Relaxed structures from a DFT study of interstitial Cu at the Al core of the perfect 60° dislocation in AlAs (F-43m)

They can include metastable forms and reference structures, such as a clean host or a free molecule. Learned potentials proposed many of the starting structures, and made any amorphous part.

The defect in the dipole's cell (Al288As288Cu, charge +1), relaxed in r2SCAN:
577
Lattice="18.933 -19.7561 -0.9002 22.6942 19.7561 0.4501 0 0 16.0645" pbc="T T T"
As 23.03 -3.707 -0.026
Al 18.336 -2.871 -0.034
Al 25.335 -2.871 -0.026
As 20.889 -6.99 0.145
Al 23.197 -6.172 0.114
As 16.095 -3.742 0.066
As 30.311 -3.492 0.125
As 20.659 -16.877 0.218
Al 23.037 -16.042 0.211
As 23.202 -13.573 0.233
Al 25.564 -12.783 0.239
As 25.617 -10.29 0.21
Al 20.947 -9.453 0.213
Al 27.959 -9.464 0.241
As 27.96 -6.943 0.168
Al 16.274 -6.183 0.22
Al 30.296 -6.052 0.226
Al 16.154 -16.031 0.289
As 16.292 -13.581 0.342
Al 18.602 -12.74 0.272
As 18.639 -10.284 0.268
Al 14.08 -9.474 0.397
As 14.015 -7.05 0.402
Al 11.624 -3.004 0.431
As 11.117 -0.625 0.354
As 11.791 -10.287 0.525
Al 32.777 -2.815 0.466
Al 9.463 -6.368 0.632
As 40.454 -0.441 0.614
As 7.142 -7.053 0.74
Al 35.92 0.525 0.725
As 9.449 -3.986 0.761
As 36.517 2.904 0.817
Al 5.159 -2.843 0.896
As 33.256 -0.336 0.88
Al 30.695 0.666 0.923
Al 34.509 7.064 0.919
Al 32.238 3.992 0.983
As 32.188 6.378 1.019
As 5.732 -0.429 1.089
Al 8.177 0.339 1.084
Al 1.207 0.446 1.058
As 8.852 2.754 1.132
As 30.02 3.06 1.085
Al 29.847 10.295 1.116
Al 11.359 3.454 1.242
As 11.332 6.002 1.223
Al 27.58 7.097 1.168
As 13.675 9.443 1.233
As 27.545 9.513 1.204
Al 25.469 3.742 1.335
As 25.335 6.187 1.288
Al 13.665 6.921 1.288
Al 20.723 6.984 1.349
As 20.684 9.447 1.326
Al 16.02 10.266 1.302
Al 22.99 10.29 1.299
As 23.045 12.748 1.336
As 16.087 12.758 1.307
Al 25.352 13.608 1.295
As 16.255 2.841 1.413
As 23.231 2.858 1.439
Al 18.564 3.684 1.44
As 18.415 6.151 1.357
Al 18.447 13.56 1.352
As 18.645 16.03 1.414
As 25.529 16.061 1.38
Al 21.025 16.878 1.423
As 14.418 -0.525 1.518
As 28.512 -0.33 1.614
Al 16.664 0.39 1.617
As 21.378 -0.437 1.697
Al 23.642 0.422 1.674
As 19.527 -3.71 1.996
As 26.635 -3.643 2.025
Al 21.806 -2.876 1.952
As 24.412 -6.972 2.137
Al 19.713 -6.164 2.145
Al 14.919 -2.91 2.055
Al 28.977 -2.775 2.074
Al 19.558 -16.031 2.236
Al 22.06 -12.74 2.242
As 22.113 -10.27 2.223
Al 24.443 -9.455 2.21
As 17.431 -7.005 2.228
Al 26.739 -6.135 2.157
As 17.221 -16.899 2.28
As 19.729 -13.572 2.271
As 29.124 -10.336 2.266
Al 17.501 -9.453 2.282
As 31.482 -6.907 2.264
Al 15.204 -12.724 2.367
As 15.213 -10.29 2.392
Al 12.867 -6.255 2.427
Al 33.861 -6.15 2.406
As 12.74 -3.839 2.42
As 34.016 -3.656 2.448
Al 36.456 -2.88 2.523
Al 10.638 -9.519 2.554
As 10.607 -7.12 2.616
As 37.003 -0.448 2.644
Al 39.396 0.432 2.626
Al 6.051 -6.211 2.772
Al 8.442 -3.102 2.807
As 6.128 -3.779 2.881
Al 35.545 3.815 2.864
As 35.6 6.235 2.914
As 33.251 3.097 2.97
Al 31.045 7.132 3.048
As 9.008 -0.73 3.109
As 2.277 -0.411 3.064
Al 4.665 0.44 3.094
Al 32.485 0.789 3.096
As 5.238 2.869 3.117
Al 7.675 3.623 3.138
Al 28.778 3.919 3.106
As 28.759 6.322 3.14
As 31.002 9.533 3.105
Cu 30.166 1.463 3.184
As 7.787 6.116 3.153
Al 10.162 6.891 3.214
Al 12.51 10.314 3.224
Al 26.413 10.318 3.231
As 12.666 2.728 3.28
As 26.624 2.903 3.339
As 14.888 6.124 3.317
Al 24.177 7.01 3.302
As 17.195 9.443 3.319
As 24.129 9.46 3.299
Al 19.524 10.268 3.336
As 26.441 12.754 3.288
Al 13.131 0.264 3.427
Al 14.994 3.637 3.385
Al 22.054 3.703 3.434
As 21.896 6.16 3.359
Al 17.218 6.963 3.355
As 19.59 12.738 3.359
Al 21.921 13.578 3.354
As 22.121 16.039 3.424
Al 24.462 16.913 3.403
As 19.776 2.859 3.468
Al 27.177 0.502 3.615
As 17.895 -0.439 3.668
As 24.921 -0.419 3.681
Al 20.165 0.412 3.665
As 23.039 -3.696 3.988
Al 18.336 -2.87 3.981
Al 25.347 -2.861 3.989
Al 23.202 -6.164 4.13
As 16.095 -3.742 4.082
As 30.371 -3.437 4.148
As 20.662 -16.876 4.236
Al 23.039 -16.04 4.228
As 23.206 -13.57 4.249
As 25.623 -10.283 4.226
Al 20.95 -9.449 4.229
As 20.894 -6.985 4.16
As 27.978 -6.926 4.185
Al 16.273 -6.183 4.236
Al 30.315 -6.01 4.245
Al 16.155 -16.041 4.306
Al 25.567 -12.778 4.255
Al 18.605 -12.741 4.288
As 18.643 -10.283 4.284
Al 27.966 -9.452 4.257
As 16.3 -13.588 4.357
Al 14.077 -9.474 4.414
As 14.014 -7.05 4.418
Al 11.622 -3.004 4.447
As 11.115 -0.625 4.371
As 11.787 -10.285 4.543
Al 32.908 -2.788 4.47
Al 9.461 -6.369 4.65
As 40.449 -0.435 4.637
Al 36.03 0.439 4.69
As 7.14 -7.055 4.758
As 9.447 -3.987 4.778
As 33.698 -0.419 4.775
As 36.546 2.859 4.832
Al 5.157 -2.842 4.913
Al 34.498 7.065 4.941
Al 32.198 3.995 4.987
As 32.174 6.383 5.043
As 5.73 -0.428 5.107
Al 8.175 0.339 5.102
Al 1.203 0.447 5.077
As 8.852 2.755 5.149
As 29.924 3.155 5.094
Al 29.846 10.292 5.136
As 11.333 6.003 5.239
Al 27.592 7.073 5.184
As 13.676 9.445 5.25
As 27.549 9.495 5.217
Al 11.359 3.455 5.258
Al 25.463 3.74 5.35
As 25.338 6.184 5.301
Al 13.665 6.923 5.305
As 20.684 9.448 5.344
Al 16.02 10.271 5.319
Al 22.99 10.29 5.317
As 16.084 12.764 5.324
Al 25.351 13.608 5.313
As 16.256 2.841 5.429
As 23.228 2.853 5.449
As 18.417 6.152 5.374
Al 20.725 6.983 5.366
As 23.044 12.749 5.354
Al 18.443 13.567 5.369
As 18.639 16.038 5.433
As 25.527 16.062 5.399
Al 21.021 16.884 5.441
As 14.418 -0.525 5.533
Al 18.565 3.684 5.456
Al 16.664 0.389 5.631
Al 30.409 0.79 5.602
As 21.397 -0.436 5.698
As 28.307 -0.375 5.689
Al 23.671 0.417 5.661
As 19.527 -3.71 6.011
As 26.628 -3.663 6.038
Al 21.807 -2.876 5.965
Al 14.918 -2.911 6.071
Al 28.966 -2.773 6.076
As 22.112 -10.273 6.239
Al 24.441 -9.46 6.225
As 17.43 -7.007 6.243
As 24.407 -6.98 6.151
Al 19.712 -6.165 6.16
Al 26.733 -6.145 6.171
As 17.226 -16.903 6.3
Al 19.558 -16.033 6.255
As 19.73 -13.574 6.289
Al 22.059 -12.742 6.258
As 29.125 -10.333 6.281
Al 17.499 -9.456 6.297
As 31.483 -6.902 6.282
Al 15.199 -12.733 6.377
As 15.211 -10.297 6.406
Al 12.865 -6.257 6.443
Al 33.861 -6.151 6.434
As 12.739 -3.84 6.436
As 34.028 -3.668 6.494
Al 10.632 -9.523 6.572
As 10.604 -7.124 6.633
Al 36.462 -2.871 6.554
As 37.035 -0.448 6.7
Al 39.402 0.425 6.671
Al 32.659 0.676 6.745
Al 6.05 -6.213 6.789
Al 8.441 -3.102 6.823
Al 35.513 3.789 6.846
As 6.126 -3.78 6.898
As 35.598 6.214 6.92
As 33.22 3.054 6.951
As 9.007 -0.73 7.126
As 2.271 -0.41 7.085
Al 4.66 0.441 7.111
As 5.237 2.869 7.134
Al 28.737 3.885 7.147
Al 31.029 7.121 7.073
As 30.996 9.524 7.126
Al 7.674 3.624 7.154
As 7.787 6.117 7.169
As 28.746 6.297 7.176
Al 10.162 6.893 7.229
Al 12.509 10.319 7.239
Al 26.417 10.31 7.245
As 12.667 2.728 7.296
As 14.889 6.124 7.333
Al 24.182 7.007 7.319
As 17.194 9.446 7.335
As 24.131 9.457 7.315
As 26.441 12.748 7.303
Al 13.131 0.263 7.442
As 26.585 2.886 7.367
Al 14.996 3.637 7.401
As 21.9 6.157 7.375
Al 17.219 6.965 7.371
Al 19.524 10.271 7.353
As 19.587 12.741 7.377
Al 21.918 13.581 7.371
As 22.115 16.042 7.443
Al 24.458 16.914 7.421
As 19.779 2.857 7.484
Al 22.058 3.699 7.452
Al 27.072 0.481 7.645
As 17.9 -0.44 7.679
As 24.844 -0.442 7.723
Al 20.174 0.41 7.671
As 23.028 -3.711 8.003
Al 18.336 -2.872 7.996
Al 25.334 -2.876 7.998
Al 23.195 -6.176 8.144
As 16.094 -3.743 8.097
Al 23.038 -16.041 8.246
As 25.621 -10.286 8.242
Al 20.945 -9.456 8.245
As 20.887 -6.993 8.176
As 27.973 -6.933 8.2
As 30.352 -3.442 8.16
As 20.661 -16.877 8.256
Al 16.136 -16.048 8.313
As 23.204 -13.572 8.266
Al 25.566 -12.78 8.271
Al 18.598 -12.746 8.302
As 18.638 -10.289 8.3
Al 27.964 -9.455 8.273
Al 16.272 -6.185 8.251
Al 30.307 -6.01 8.259
As 16.292 -13.595 8.37
Al 14.074 -9.48 8.427
As 14.013 -7.054 8.433
As 11.115 -0.625 8.387
Al 11.622 -3.004 8.462
Al 32.875 -2.769 8.483
As 11.786 -10.297 8.556
Al 9.46 -6.37 8.666
As 40.454 -0.438 8.678
Al 35.938 0.439 8.694
As 7.14 -7.056 8.775
As 9.448 -3.988 8.793
As 33.54 -0.363 8.753
As 36.52 2.853 8.83
Al 5.155 -2.843 8.93
Al 34.494 7.051 8.944
Al 32.188 3.949 8.984
As 32.178 6.347 9.048
As 5.726 -0.428 9.124
Al 8.172 0.339 9.118
Al 1.203 0.447 9.106
As 29.925 3.128 9.104
As 8.851 2.754 9.165
Al 27.59 7.074 9.208
As 27.548 9.496 9.238
Al 29.845 10.291 9.153
Al 11.359 3.454 9.274
As 11.332 6.003 9.255
As 25.337 6.182 9.323
Al 13.665 6.923 9.32
As 13.675 9.445 9.265
Al 16.02 10.269 9.339
Al 22.991 10.289 9.332
As 16.085 12.76 9.349
Al 25.351 13.606 9.327
As 16.259 2.84 9.445
Al 25.459 3.738 9.384
As 18.418 6.152 9.39
Al 20.727 6.983 9.381
As 20.684 9.448 9.36
As 23.043 12.749 9.369
Al 18.443 13.566 9.392
As 25.524 16.061 9.415
As 14.421 -0.526 9.548
As 23.222 2.852 9.476
Al 18.568 3.683 9.473
As 18.639 16.035 9.464
Al 21.018 16.883 9.465
Al 16.668 0.389 9.645
As 21.369 -0.443 9.723
As 28.262 -0.388 9.707
Al 23.631 0.413 9.693
As 19.521 -3.715 10.027
Al 21.8 -2.882 9.98
Al 30.225 0.919 9.991
As 26.617 -3.669 10.052
Al 14.919 -2.912 10.086
Al 28.954 -2.785 10.09
Al 24.438 -9.465 10.241
As 24.402 -6.986 10.167
Al 19.708 -6.17 10.176
Al 26.727 -6.152 10.184
As 17.208 -16.904 10.311
Al 19.547 -16.036 10.269
As 19.724 -13.577 10.304
Al 22.055 -12.745 10.274
As 22.108 -10.277 10.255
As 29.124 -10.336 10.297
Al 17.496 -9.458 10.312
As 17.427 -7.01 10.259
As 31.479 -6.905 10.294
Al 15.197 -12.734 10.389
As 15.208 -10.298 10.421
Al 33.854 -6.143 10.449
Al 12.866 -6.258 10.458
As 12.74 -3.841 10.451
As 34.006 -3.652 10.509
Al 10.635 -9.525 10.584
As 10.605 -7.126 10.648
Al 36.442 -2.87 10.574
As 36.959 -0.436 10.715
Al 39.358 0.428 10.687
Al 6.05 -6.212 10.804
Al 8.442 -3.102 10.838
Al 32.599 0.71 10.78
Al 35.52 3.793 10.849
As 6.128 -3.78 10.912
As 35.595 6.216 10.932
As 33.23 3.059 10.967
As 9.009 -0.73 11.14
As 2.27 -0.411 11.11
Al 4.66 0.44 11.132
Al 28.785 3.904 11.138
Al 31.038 7.112 11.075
As 31.002 9.517 11.138
As 5.236 2.868 11.152
Al 7.674 3.623 11.171
As 7.786 6.115 11.185
As 28.75 6.31 11.207
Al 10.162 6.891 11.246
As 12.667 2.728 11.311
As 14.889 6.123 11.347
Al 24.182 7.006 11.338
As 24.131 9.457 11.332
Al 12.508 10.317 11.254
Al 26.416 10.311 11.262
As 26.442 12.749 11.319
As 26.621 2.9 11.391
Al 14.996 3.636 11.416
As 21.899 6.157 11.393
Al 17.219 6.964 11.388
As 17.194 9.445 11.354
Al 19.523 10.27 11.37
As 19.587 12.741 11.397
Al 21.918 13.58 11.389
Al 24.457 16.913 11.438
Al 13.134 0.263 11.457
As 19.778 2.857 11.504
Al 22.058 3.7 11.475
As 22.114 16.041 11.465
As 17.893 -0.442 11.7
As 24.824 -0.444 11.748
Al 20.163 0.41 11.697
Al 27.043 0.483 11.664
As 23.021 -3.713 12.019
Al 18.335 -2.873 12.013
Al 25.326 -2.878 12.013
As 16.094 -3.744 12.114
As 20.884 -6.995 12.192
As 27.965 -6.94 12.216
Al 23.192 -6.178 12.16
As 30.33 -3.463 12.175
As 20.652 -16.878 12.271
Al 16.137 -16.044 12.329
Al 23.033 -16.043 12.261
As 23.201 -13.574 12.282
Al 25.563 -12.784 12.287
Al 18.597 -12.746 12.318
As 18.636 -10.289 12.315
As 25.618 -10.29 12.258
Al 20.943 -9.457 12.261
Al 27.961 -9.462 12.289
Al 16.272 -6.185 12.267
Al 30.299 -6.03 12.274
As 16.289 -13.592 12.386
Al 14.076 -9.478 12.443
As 14.013 -7.054 12.449
As 11.117 -0.625 12.4
Al 11.623 -3.005 12.478
Al 32.832 -2.804 12.507
As 11.786 -10.293 12.571
Al 9.462 -6.37 12.68
As 40.417 -0.433 12.694
Al 35.896 0.462 12.727
As 7.142 -7.057 12.789
As 9.449 -3.988 12.809
As 33.448 -0.371 12.788
As 36.515 2.861 12.845
Al 5.159 -2.842 12.944
Al 32.21 3.96 12.995
Al 34.498 7.056 12.956
As 5.735 -0.429 13.138
Al 8.179 0.339 13.133
Al 1.185 0.447 13.122
As 29.954 3.128 13.135
As 32.181 6.354 13.065
As 8.853 2.754 13.181
Al 27.589 7.079 13.229
Al 29.848 10.29 13.164
Al 11.36 3.454 13.29
As 11.333 6.002 13.271
As 25.339 6.182 13.343
Al 13.665 6.921 13.335
As 13.676 9.443 13.279
As 27.549 9.5 13.257
Al 22.991 10.288 13.347
Al 25.352 13.607 13.341
Al 25.48 3.738 13.404
As 18.416 6.15 13.406
Al 20.724 6.982 13.397
As 20.684 9.446 13.374
Al 16.018 10.273 13.354
As 23.046 12.747 13.383
As 16.08 12.768 13.365
Al 18.44 13.571 13.409
As 25.53 16.06 13.428
As 16.255 2.84 13.462
As 23.237 2.857 13.496
Al 18.564 3.683 13.489
As 18.626 16.044 13.484
Al 21.01 16.883 13.482
As 14.419 -0.526 13.565
As 21.371 -0.44 13.746
As 28.265 -0.402 13.715
Al 16.664 0.389 13.664
Al 23.634 0.42 13.722
As 19.524 -3.713 14.044
Al 21.802 -2.879 14
As 26.607 -3.672 14.068
Al 14.919 -2.911 14.103
Al 28.944 -2.806 14.109
Al 30.169 0.951 14.098
As 24.399 -6.986 14.184
Al 19.71 -6.168 14.193
Al 26.724 -6.156 14.201
As 17.202 -16.901 14.33
Al 19.546 -16.035 14.286
As 19.722 -13.576 14.32
Al 22.054 -12.746 14.29
As 22.106 -10.277 14.271
As 29.123 -10.338 14.314
Al 17.498 -9.456 14.329
Al 24.437 -9.466 14.257
As 17.428 -7.008 14.275
As 31.478 -6.913 14.308
Al 15.2 -12.731 14.407
As 15.209 -10.295 14.438
Al 12.867 -6.257 14.474
Al 33.85 -6.143 14.469
As 12.74 -3.84 14.468
As 33.985 -3.642 14.537
Al 10.638 -9.523 14.601
Al 36.425 -2.873 14.598
As 10.606 -7.123 14.664
Al 39.336 0.435 14.712
Al 6.051 -6.211 14.819
As 36.895 -0.424 14.752
Al 32.664 0.744 14.84
As 6.129 -3.779 14.929
Al 8.444 -3.102 14.854
Al 35.54 3.805 14.868
As 33.236 3.087 14.998
As 35.594 6.225 14.95
As 2.279 -0.414 15.112
Al 4.666 0.44 15.141
Al 31.042 7.122 15.091
As 9.01 -0.73 15.157
As 5.237 2.868 15.165
Al 7.675 3.623 15.186
Al 28.807 3.91 15.181
As 7.786 6.115 15.201
As 28.756 6.314 15.225
As 31.003 9.525 15.153
As 12.666 2.728 15.328
Al 10.162 6.89 15.262
As 24.129 9.46 15.347
Al 12.509 10.31 15.269
Al 26.412 10.321 15.276
As 26.441 12.756 15.334
As 26.647 2.891 15.412
Al 14.994 3.637 15.433
As 14.888 6.124 15.364
As 21.896 6.159 15.408
Al 17.218 6.962 15.402
Al 24.177 7.011 15.352
As 17.195 9.443 15.366
Al 19.524 10.267 15.383
As 19.591 12.736 15.406
Al 21.922 13.576 15.401
Al 24.463 16.911 15.45
Al 13.132 0.264 15.475
As 19.777 2.859 15.518
Al 22.055 3.703 15.487
As 22.122 16.036 15.471
As 17.893 -0.44 15.718
Al 20.163 0.412 15.717
Al 27.077 0.465 15.71
As 24.844 -0.437 15.771
